Simulation summary

CuInO in P2/c, under uniaxial strain of +4.5% in the [100] direction by DFT (PBEsol) => lattice constant a 4.944 Å, lattice constant b 6.506 Å, lattice constant c 6.536 Å, density 6.357 g/cm³, mean distance to the nearest neighbour 1.980 Å, shortest distance from Cu to its first shell of neighbours 1.805 Å